Simulation summary

At the DFT-PBE level, zinc germanium dinitride (space group R3m) (cell parameters taken from ZnSiN₂) (remark: doubtful) shows an avg. 1NN shell distance (Ge site) of 1.755 Å. According to DFT-PBE, Sr₂Ge₂As₃Cl₃ (space group Cm) has an avg. 1NN shell distance (Ge site) of 2.869 Å.